Simulation summary

With PET-OMAD-S (machine-learned potential), we obtain for Au substituting for Nb in 2H-NbS2 (space group P63/mmc) (1 in 8) (remark: doubtful: it includes the strain energy of another functional's geometry) a substitution energy of 4.48 eV.
Calculations on a Sn(Nb) center in Au2Nb (space group #191) (site fraction 1/9) with PET-MAD-S 1.6 (machine-learned potential) yield a substitution energy of 0.82 eV.
Calculations on a Cl(F) center (site 4 of 6) in Bi2BaF12 (space group #2) (site fraction 1/24) with LDA yield a substitution energy of 1.69 eV.
Calculations on Cl substituting for Te (site 4 of 4) in Hg3Zn5S4Te4 (space group Pm) (1 in 8) with LDA (remark: doubtful: it includes the strain energy of another functional's geometry) yield a substitution energy of -0.05 eV.
Calculations on a Te(Cu) center (site 2 of 2) in enargite-type copper selenophosphate (site fraction 1/12) with MACE-MPA-0 (machine-learned potential) yield a substitution energy of 1.57 eV.
Calculations on a Re(V) center in scheelite-type scandium orthovanadate (space group #88) (site fraction 1/8) with LAK (remark: doubtful: it includes the strain energy of another functional's geometry) yield a substitution energy of 3.85 eV.
With vdW-DF2, we obtain for a Ru(Ti) center in VNbTi2O8 (space group #71) (site fraction 1/8) (remark: doubtful: it includes the strain energy of another functional's geometry) a substitution energy of 5.76 eV.
Calculations on a Ta(Ti) center in gamma′-Co3Ti (site fraction 1/8) with OFR2 (remark: doubtful: it includes the strain energy of another functional's geometry) yield a substitution energy of 0.19 eV.